Simulation summary

Mg₉InBi₂ (P4/mmm) / r²SCAN / plasma frequency ω_p 5.82 eV / rms electron group velocity at E_F 9.62 ×10⁵ m/s / figure of merit ρ_0λ 14.5 ×10⁻¹⁶ Ω m² / ω_p,min 5.09 eV / largest principal plasma frequency 6.16 eV / product of bulk resistivity and mean free path (ρ_0λ) along the optimal axis 13.0 ×10⁻¹⁶ Ω m²
ZrNb₃In₂C₂ (P3m1) / r²SCAN / plasma frequency ω_p 3.21 eV / rms electron group velocity at E_F 4.40 ×10⁵ m/s / figure of merit ρ_0λ 22.2 ×10⁻¹⁶ Ω m² / ω_p,min 2.42 eV / largest principal plasma frequency 3.55 eV / product of bulk resistivity and mean free path (ρ_0λ) along the optimal axis 18.5 ×10⁻¹⁶ Ω m²
Ca₈Sb₅Te (I4̄) / r2SCAN+rVV10 / plasma frequency ω_p 1.64 eV / rms electron group velocity at E_F 2.61 ×10⁵ m/s / figure of merit ρ_0λ 52.4 ×10⁻¹⁶ Ω m² / ω_p,min 1.64 eV / largest principal plasma frequency 1.65 eV / product of bulk resistivity and mean free path (ρ_0λ) along the optimal axis 51.9 ×10⁻¹⁶ Ω m²
Ba3Bi5 (Fdd2) / r2SCAN+rVV10 / plasma frequency ω_p 2.60 eV / rms electron group velocity at E_F 5.14 ×10⁵ m/s / figure of merit ρ_0λ 39.7 ×10⁻¹⁶ Ω m² / ω_p,min 1.52 eV / largest principal plasma frequency 3.03 eV / product of bulk resistivity and mean free path (ρ_0λ) along the optimal axis 30.3 ×10⁻¹⁶ Ω m²
Ni12Ga3Al (P4/mmm) / r²SCAN / plasma frequency ω_p 3.93 eV / rms electron group velocity at E_F 3.63 ×10⁵ m/s / figure of merit ρ_0λ 12.9 ×10⁻¹⁶ Ω m² / ω_p,min 3.64 eV / largest principal plasma frequency 4.07 eV / product of bulk resistivity and mean free path (ρ_0λ) along the optimal axis 12.1 ×10⁻¹⁶ Ω m²
K₅CdF₈ (I4̄) / r²SCAN / plasma frequency ω_p 0.43 eV / rms electron group velocity at E_F 0.33 ×10⁵ m/s / figure of merit ρ_0λ 92.8 ×10⁻¹⁶ Ω m² / ω_p,min 0.18 eV / largest principal plasma frequency 0.51 eV / product of bulk resistivity and mean free path (ρ_0λ) along the optimal axis 66.9 ×10⁻¹⁶ Ω m²
Ag₂CuSiS₄ (I4̄) / r²SCAN / plasma frequency ω_p 1.61 eV / rms electron group velocity at E_F 1.77 ×10⁵ m/s / figure of merit ρ_0λ 38.3 ×10⁻¹⁶ Ω m² / ω_p,min 1.52 eV / largest principal plasma frequency 1.65 eV / product of bulk resistivity and mean free path (ρ_0λ) along the optimal axis 35.3 ×10⁻¹⁶ Ω m²
Ag₁₂In₃Sn (P4/mmm) / r²SCAN / plasma frequency ω_p 7.46 eV / rms electron group velocity at E_F 11.8 ×10⁵ m/s / figure of merit ρ_0λ 10.8 ×10⁻¹⁶ Ω m² / ω_p,min 7.24 eV / largest principal plasma frequency 7.57 eV / product of bulk resistivity and mean free path (ρ_0λ) along the optimal axis 10.3 ×10⁻¹⁶ Ω m²
Mn3Pd12In (P4/mmm) / r²SCAN / plasma frequency ω_p 4.71 eV / rms electron group velocity at E_F 3.89 ×10⁵ m/s / figure of merit ρ_0λ 10.6 ×10⁻¹⁶ Ω m² / ω_p,min 4.31 eV / largest principal plasma frequency 4.90 eV / product of bulk resistivity and mean free path (ρ_0λ) along the optimal axis 9.68 ×10⁻¹⁶ Ω m²
Ba₂SnSbSe₅ (Cmc2₁) / r2SCAN+rVV10 / plasma frequency ω_p 2.18 eV / rms electron group velocity at E_F 5.68 ×10⁵ m/s / figure of merit ρ_0λ 69.9 ×10⁻¹⁶ Ω m² / ω_p,min 0.18 eV / largest principal plasma frequency 3.71 eV / product of bulk resistivity and mean free path (ρ_0λ) along the optimal axis 25.5 ×10⁻¹⁶ Ω m²
Sr₂CoHfO₆ (P4/mmm) / r2SCAN+U / plasma frequency ω_p 2.09 eV / rms electron group velocity at E_F 5.28 ×10⁵ m/s / figure of merit ρ_0λ 61.3 ×10⁻¹⁶ Ω m² / ω_p,min 1.53 eV / largest principal plasma frequency 2.31 eV / product of bulk resistivity and mean free path (ρ_0λ) along the optimal axis 50.8 ×10⁻¹⁶ Ω m²
Ti5Pd4Zn (Pmmm) / r²SCAN / plasma frequency ω_p 4.02 eV / rms electron group velocity at E_F 3.55 ×10⁵ m/s / figure of merit ρ_0λ 11.5 ×10⁻¹⁶ Ω m² / ω_p,min 3.40 eV / largest principal plasma frequency 4.60 eV / product of bulk resistivity and mean free path (ρ_0λ) along the optimal axis 9.31 ×10⁻¹⁶ Ω m²
InIr₄Se₈ (F4̄3m) / r²SCAN / plasma frequency ω_p 1.49 eV / rms electron group velocity at E_F 1.72 ×10⁵ m/s / figure of merit ρ_0λ 40.6 ×10⁻¹⁶ Ω m²
YCoZn₄ (Pmma) / r²SCAN / plasma frequency ω_p 2.57 eV / rms electron group velocity at E_F 2.94 ×10⁵ m/s / figure of merit ρ_0λ 24.0 ×10⁻¹⁶ Ω m² / ω_p,min 1.98 eV / largest principal plasma frequency 3.20 eV / product of bulk resistivity and mean free path (ρ_0λ) along the optimal axis 16.8 ×10⁻¹⁶ Ω m²
Sr₄Mg₃Ga (P4/mmm) / r²SCAN / plasma frequency ω_p 3.79 eV / rms electron group velocity at E_F 5.14 ×10⁵ m/s / figure of merit ρ_0λ 19.5 ×10⁻¹⁶ Ω m² / ω_p,min 3.53 eV / largest principal plasma frequency 3.91 eV / product of bulk resistivity and mean free path (ρ_0λ) along the optimal axis 18.1 ×10⁻¹⁶ Ω m²
Ta₆CoSn₂ (P6̄2m) / r²SCAN / plasma frequency ω_p 2.61 eV / rms electron group velocity at E_F 3.13 ×10⁵ m/s / figure of merit ρ_0λ 23.9 ×10⁻¹⁶ Ω m² / ω_p,min 2.20 eV / largest principal plasma frequency 3.27 eV / product of bulk resistivity and mean free path (ρ_0λ) along the optimal axis 15.8 ×10⁻¹⁶ Ω m²
Ti₂FeCo (P4/mmm) / r²SCAN / plasma frequency ω_p 4.80 eV / rms electron group velocity at E_F 5.18 ×10⁵ m/s / figure of merit ρ_0λ 11.4 ×10⁻¹⁶ Ω m² / ω_p,min 4.76 eV / largest principal plasma frequency 4.82 eV / product of bulk resistivity and mean free path (ρ_0λ) along the optimal axis 11.1 ×10⁻¹⁶ Ω m²
Mg4Pd2InGa (P-6m2) / r²SCAN / plasma frequency ω_p 5.94 eV / rms electron group velocity at E_F 8.95 ×10⁵ m/s / figure of merit ρ_0λ 13.3 ×10⁻¹⁶ Ω m² / ω_p,min 4.21 eV / largest principal plasma frequency 6.64 eV / product of bulk resistivity and mean free path (ρ_0λ) along the optimal axis 11.2 ×10⁻¹⁶ Ω m²
Ag₃TeS₄ (Pmn2₁) / r2SCAN+rVV10 / plasma frequency ω_p 2.18 eV / rms electron group velocity at E_F 3.39 ×10⁵ m/s / figure of merit ρ_0λ 38.9 ×10⁻¹⁶ Ω m² / ω_p,min 0.50 eV / largest principal plasma frequency 3.64 eV / product of bulk resistivity and mean free path (ρ_0λ) along the optimal axis 15.1 ×10⁻¹⁶ Ω m²
ZrFeSi (Pnma) / r²SCAN / plasma frequency ω_p 1.57 eV / rms electron group velocity at E_F 2.53 ×10⁵ m/s / figure of merit ρ_0λ 54.6 ×10⁻¹⁶ Ω m² / ω_p,min 1.46 eV / largest principal plasma frequency 1.70 eV / product of bulk resistivity and mean free path (ρ_0λ) along the optimal axis 48.0 ×10⁻¹⁶ Ω m²
Zr₂Pd₉Au (P4/mmm) / r²SCAN / plasma frequency ω_p 3.84 eV / rms electron group velocity at E_F 5.79 ×10⁵ m/s / figure of merit ρ_0λ 21.8 ×10⁻¹⁶ Ω m² / ω_p,min 1.87 eV / largest principal plasma frequency 4.52 eV / product of bulk resistivity and mean free path (ρ_0λ) along the optimal axis 16.1 ×10⁻¹⁶ Ω m²
V₃MnFe₂ (P4/mmm) / r²SCAN / plasma frequency ω_p 4.37 eV / rms electron group velocity at E_F 4.65 ×10⁵ m/s / figure of merit ρ_0λ 12.7 ×10⁻¹⁶ Ω m² / ω_p,min 4.16 eV / largest principal plasma frequency 4.48 eV / product of bulk resistivity and mean free path (ρ_0λ) along the optimal axis 12.2 ×10⁻¹⁶ Ω m²
Mg₆In₅Ga (C2/m) / r²SCAN / plasma frequency ω_p 7.77 eV / rms electron group velocity at E_F 12.1 ×10⁵ m/s / figure of merit ρ_0λ 10.4 ×10⁻¹⁶ Ω m² / ω_p,min 6.86 eV / largest principal plasma frequency 8.19 eV / product of bulk resistivity and mean free path (ρ_0λ) along the optimal axis 9.60 ×10⁻¹⁶ Ω m²
Cu9Se8 (R3m) / r²SCAN / plasma frequency ω_p 4.26 eV / rms electron group velocity at E_F 4.24 ×10⁵ m/s / figure of merit ρ_0λ 12.2 ×10⁻¹⁶ Ω m² / ω_p,min 3.37 eV / largest principal plasma frequency 4.64 eV / product of bulk resistivity and mean free path (ρ_0λ) along the optimal axis 10.2 ×10⁻¹⁶ Ω m²
La2CoGaSn (P4/mmm) / r²SCAN / plasma frequency ω_p 3.12 eV / rms electron group velocity at E_F 4.31 ×10⁵ m/s / figure of merit ρ_0λ 23.5 ×10⁻¹⁶ Ω m² / ω_p,min 2.82 eV / largest principal plasma frequency 3.26 eV / product of bulk resistivity and mean free path (ρ_0λ) along the optimal axis 21.6 ×10⁻¹⁶ Ω m²
Sc₂IrCuGa₄ (Amm2) / r²SCAN / plasma frequency ω_p 3.81 eV / rms electron group velocity at E_F 5.04 ×10⁵ m/s / figure of merit ρ_0λ 18.1 ×10⁻¹⁶ Ω m² / ω_p,min 2.89 eV / largest principal plasma frequency 4.89 eV / product of bulk resistivity and mean free path (ρ_0λ) along the optimal axis 11.5 ×10⁻¹⁶ Ω m²
Zr₂NiIr₂CuAl₂ (P4̄m2) / r²SCAN / plasma frequency ω_p 2.73 eV / rms electron group velocity at E_F 3.66 ×10⁵ m/s / figure of merit ρ_0λ 25.6 ×10⁻¹⁶ Ω m² / ω_p,min 2.52 eV / largest principal plasma frequency 2.82 eV / product of bulk resistivity and mean free path (ρ_0λ) along the optimal axis 24.6 ×10⁻¹⁶ Ω m²
UCo₃B₂ (P6/mmm) / r²SCAN / plasma frequency ω_p 3.65 eV / rms electron group velocity at E_F 3.85 ×10⁵ m/s / figure of merit ρ_0λ 16.1 ×10⁻¹⁶ Ω m² / ω_p,min 2.29 eV / largest principal plasma frequency 5.43 eV / product of bulk resistivity and mean free path (ρ_0λ) along the optimal axis 7.74 ×10⁻¹⁶ Ω m²
SrLaPt₂Zn₂ (P3̄m1) / r²SCAN / plasma frequency ω_p 4.25 eV / rms electron group velocity at E_F 4.55 ×10⁵ m/s / figure of merit ρ_0λ 14.5 ×10⁻¹⁶ Ω m² / ω_p,min 3.41 eV / largest principal plasma frequency 4.61 eV / product of bulk resistivity and mean free path (ρ_0λ) along the optimal axis 13.1 ×10⁻¹⁶ Ω m²
Sr₃Ge₂Si₂ (C2/m) / r²SCAN / plasma frequency ω_p 2.41 eV / rms electron group velocity at E_F 4.75 ×10⁵ m/s / figure of merit ρ_0λ 43.1 ×10⁻¹⁶ Ω m² / ω_p,min 1.53 eV / largest principal plasma frequency 2.78 eV / product of bulk resistivity and mean free path (ρ_0λ) along the optimal axis 29.9 ×10⁻¹⁶ Ω m²
LiMgPdSn (F4̄3m) / r²SCAN / plasma frequency ω_p 6.60 eV / rms electron group velocity at E_F 10.4 ×10⁵ m/s / figure of merit ρ_0λ 12.0 ×10⁻¹⁶ Ω m²
Ca3Pd5Al6 (Pmmn) / r²SCAN / plasma frequency ω_p 4.12 eV / rms electron group velocity at E_F 5.18 ×10⁵ m/s / figure of merit ρ_0λ 16.2 ×10⁻¹⁶ Ω m² / ω_p,min 2.39 eV / largest principal plasma frequency 5.24 eV / product of bulk resistivity and mean free path (ρ_0λ) along the optimal axis 10.2 ×10⁻¹⁶ Ω m²